{"compound": "MgWRu2", "space_group": "Fm-3m, #225", "method": "r2SCAN", "imaginary part of the dielectric constant due to interband transitions at 0.5 eV": 16, "imaginary part of the dielectric constant due to interband transitions at 0.75 eV": 26, "imaginary part of the dielectric constant due to interband transitions at 1 eV": 28, "imaginary part of the dielectric constant due to interband transitions at 1.25 eV": 25, "imaginary part of the dielectric constant due to interband transitions at 1.5 eV": 29, "imaginary part of the dielectric constant due to interband transitions at 2 eV": 34}
{"compound": "MgTaB4", "space_group": "Immm, #71", "method": "r2SCAN", "imaginary part of the dielectric constant due to interband transitions at 3 eV": 12, "imaginary part of the dielectric constant due to interband transitions at 5 eV": 8.3}
{"compound": "LiMg2Ag", "space_group": "Fm-3m", "method": "r2SCAN", "imaginary part of the dielectric constant due to interband transitions at 0.5 eV": 30, "imaginary part of the dielectric constant due to interband transitions at 0.75 eV": 22, "imaginary part of the dielectric constant due to interband transitions at 1 eV": 7.5, "imaginary part of the dielectric constant due to interband transitions at 1.25 eV": 3.9, "imaginary part of the dielectric constant due to interband transitions at 1.5 eV": 2.4, "imaginary part of the dielectric constant due to interband transitions at 2 eV": 1.2}
{"compound": "MnRhO4", "space_group": "Cmmm, #65", "method": "r2SCAN+U", "imaginary part of the dielectric constant due to interband transitions at 3 eV": 9.2, "imaginary part of the dielectric constant due to interband transitions at 5 eV": 8.0}
{"compound": "Pd2TaGa", "space_group": "P4/mmm, #123", "method": "r2SCAN", "imaginary part of the dielectric constant due to interband transitions at 0.5 eV": 58, "imaginary part of the dielectric constant due to interband transitions at 0.75 eV": 36, "imaginary part of the dielectric constant due to interband transitions at 1 eV": 24, "imaginary part of the dielectric constant due to interband transitions at 1.25 eV": 21, "imaginary part of the dielectric constant due to interband transitions at 1.5 eV": 16, "imaginary part of the dielectric constant due to interband transitions at 2 eV": 13}
{"compound": "Y6ZnGa2", "space_group": "Immm, #71", "method": "r2SCAN", "imaginary part of the dielectric constant due to interband transitions at 0.5 eV": 43, "imaginary part of the dielectric constant due to interband transitions at 0.75 eV": 47, "imaginary part of the dielectric constant due to interband transitions at 1 eV": 35, "imaginary part of the dielectric constant due to interband transitions at 1.25 eV": 29, "imaginary part of the dielectric constant due to interband transitions at 1.5 eV": 23, "imaginary part of the dielectric constant due to interband transitions at 2 eV": 16}
{"compound": "Sc2InB2", "space_group": "Cmmm, #65", "method": "r2SCAN", "imaginary part of the dielectric constant due to interband transitions at 0.5 eV": 34, "imaginary part of the dielectric constant due to interband transitions at 0.75 eV": 27, "imaginary part of the dielectric constant due to interband transitions at 1 eV": 18, "imaginary part of the dielectric constant due to interband transitions at 1.25 eV": 16, "imaginary part of the dielectric constant due to interband transitions at 1.5 eV": 16, "imaginary part of the dielectric constant due to interband transitions at 2 eV": 14}
{"compound": "Sr3Ni2Ge4", "space_group": "C2/m, #12", "method": "r2SCAN", "imaginary part of the dielectric constant due to interband transitions at 0.5 eV": 44, "imaginary part of the dielectric constant due to interband transitions at 0.75 eV": 21, "imaginary part of the dielectric constant due to interband transitions at 1 eV": 14, "imaginary part of the dielectric constant due to interband transitions at 1.25 eV": 13, "imaginary part of the dielectric constant due to interband transitions at 1.5 eV": 9.8, "imaginary part of the dielectric constant due to interband transitions at 2 eV": 9.7}
{"compound": "Ti2TaNi9", "space_group": "P4/mmm, #123", "method": "r2SCAN", "imaginary part of the dielectric constant due to interband transitions at 0.5 eV": 3.9, "imaginary part of the dielectric constant due to interband transitions at 0.75 eV": 9.1, "imaginary part of the dielectric constant due to interband transitions at 1 eV": 13, "imaginary part of the dielectric constant due to interband transitions at 1.25 eV": 35, "imaginary part of the dielectric constant due to interband transitions at 1.5 eV": 43, "imaginary part of the dielectric constant due to interband transitions at 2 eV": 56}
{"compound": "HfTiMoPt", "space_group": "F-43m, #216", "method": "r2SCAN", "imaginary part of the dielectric constant due to interband transitions at 0.5 eV": 60, "imaginary part of the dielectric constant due to interband transitions at 0.75 eV": 55, "imaginary part of the dielectric constant due to interband transitions at 1 eV": 37, "imaginary part of the dielectric constant due to interband transitions at 1.25 eV": 43, "imaginary part of the dielectric constant due to interband transitions at 1.5 eV": 41, "imaginary part of the dielectric constant due to interband transitions at 2 eV": 26}
{"compound": "Zr3NiIrCuAl3", "space_group": "P-6", "method": "r2SCAN", "imaginary part of the dielectric constant due to interband transitions at 0.5 eV": 21, "imaginary part of the dielectric constant due to interband transitions at 0.75 eV": 34, "imaginary part of the dielectric constant due to interband transitions at 1 eV": 40, "imaginary part of the dielectric constant due to interband transitions at 1.25 eV": 36, "imaginary part of the dielectric constant due to interband transitions at 1.5 eV": 35, "imaginary part of the dielectric constant due to interband transitions at 2 eV": 26}
{"compound": "Pd2SbTe", "space_group": "P-6m2, #187", "method": "r2SCAN", "imaginary part of the dielectric constant due to interband transitions at 0.5 eV": 81, "imaginary part of the dielectric constant due to interband transitions at 0.75 eV": 88, "imaginary part of the dielectric constant due to interband transitions at 1 eV": 43, "imaginary part of the dielectric constant due to interband transitions at 1.25 eV": 30, "imaginary part of the dielectric constant due to interband transitions at 1.5 eV": 22, "imaginary part of the dielectric constant due to interband transitions at 2 eV": 14}
{"compound": "LaIn2Bi2", "space_group": "Cmcm, #63", "method": "r2SCAN+rVV10", "imaginary part of the dielectric constant due to interband transitions at 3 eV": 14, "imaginary part of the dielectric constant due to interband transitions at 5 eV": 5.0}
{"compound": "Ba2RhAu3Sn4", "space_group": "P-4m2, #115", "method": "r2SCAN", "imaginary part of the dielectric constant due to interband transitions at 3 eV": 9.4, "imaginary part of the dielectric constant due to interband transitions at 5 eV": 7.0}
{"compound": "BaPtAsO6", "space_group": "P312, #149", "method": "r2SCAN", "imaginary part of the dielectric constant due to interband transitions at 0.5 eV": 5.6, "imaginary part of the dielectric constant due to interband transitions at 0.75 eV": 2.1, "imaginary part of the dielectric constant due to interband transitions at 1 eV": 1.5, "imaginary part of the dielectric constant due to interband transitions at 1.25 eV": 0.38, "imaginary part of the dielectric constant due to interband transitions at 1.5 eV": 1.6, "imaginary part of the dielectric constant due to interband transitions at 2 eV": 2.2}
{"compound": "BaZnSi", "space_group": "P63/mmc, #194", "method": "r2SCAN", "imaginary part of the dielectric constant due to interband transitions at 3 eV": 13, "imaginary part of the dielectric constant due to interband transitions at 5 eV": 7.4}